Q: What does WC give for the (001) surface plane of HfIn2 (I4_1/amd) (20.1-Å-thick slab)?
A: The electron work function is 3.7 eV.

Q: What does SCAN+rVV10 give for a Mo atom occupying a Hf lattice site (MoHf) (site 1 of 3) in Hf5C4N (C2/m) (1 out of 15)?
A: The density of states within about 0.4 eV of the Fermi energy is 0.186 states/eV per atom.

Q: What does SOGGA11 give for a neutral Pt monovacancy (VPt) in Co3Pt (I4/mmm) (supercell size: 32 atoms, chemical potential limit: Co-rich) (remark: doubtful: it includes the strain energy of another functional's geometry)?
A: The defect formation enthalpy ΔH_f is 1.5 eV.

Task: estimate the PET-MAD-S 1.6 (machine-learned potential) result for Sc4TaS2 (Cmcm).
Answer: Debye temperature from elastic constants 375.9 K

Task: estimate the mBEEF result for a neutral Ag-on-Pd antisite (AgPd) (next to 12 Pd) in Pd7Ag (Fm-3m) (32-site supercell).
Answer: density of states within about 0.4 eV of the Fermi energy 1.253 states/eV per atom

Task: estimate the PBEsol result for SrSbO3 (R3).
Answer: D_calc 5.576 g/cm3, average nearest-neighbor distance 2.130 Å, cell length a 5.822 Å, c lattice constant 15.67 Å and mean Sb–neighbor distance (6 nearest neighbors) 2.169 Å

Q: What does AM05 give for a (100)-oriented film of Ca2AgIn (roughly 10 Å in thickness, a {110} face of the cubic parent, outermost calcium substituted with lanthanum)?
A: The calculated E_gap is 0.0 eV.

Q: What does WC give for ordered Cs2Te2.5Se0.5 (Cm) (remark: doubtful: it includes the strain energy of another functional's geometry)?
A: The ΔH_mix relative to Cs2Te3 (Cmc21) and Cs2Se3 (Cmc21) is 23.81 meV per atom.

Task: estimate the r2SCAN result for a neutral Ta monovacancy (VTa) (next to 1 Ni and 3 Ru) in Ta2RuNiSi2 (R3m) (supercell size: 24 atoms, reference: pure elements).
Answer: defect formation enthalpy ΔH_f 3.0 eV

Q: What does r2SCAN+D3(BJ)-ATM+SOC give for the (10-10) surface of KSrBi (P63/mmc) (5.1 Å film) (remark: doubtful: it includes the strain energy of another functional's geometry)?
A: The surface energy γ is 0.8 J/m2.

Task: estimate the HSE06 result for a neutral La-on-Au antisite in LaAuO3 (P21/m) (30-atom cell).
Answer: calculated max. energy gap near E_F 3.542 eV and calculated gap between the highest occupied and lowest unoccupied levels 3.542 eV

Task: estimate the HSE06 result for a Mg atom occupying a Sr lattice site (MgSr) (17-fold site) in beta-Sr2SiO4 (1 out of 16).
Answer: calculated max. energy gap near E_F 6.068 eV and calculated gap between the highest occupied and lowest unoccupied levels 6.068 eV

Task: estimate the r2SCAN+SOC result for Cs2TiClBr5 (I4mm).
Answer: calculated E_gap 1.8 eV

Task: estimate the r2SCAN result for Ge substituting for Sn in Sr2SnF8 (C2/m) (1 in 4).
Answer: substitution energy E_sub 0.2 eV

Q: What does HSE06 give for a Ru atom occupying a Ta lattice site (RuTa) (7-fold site) in Ta3B4 (Immm) (1 out of 15)?
A: The substitution energy E_sub is 1.7 eV.

Q: What does PBEsol give for FeIr3Zn2 (Cmmm)?
A: The atomic volume is 13 Å3/atom.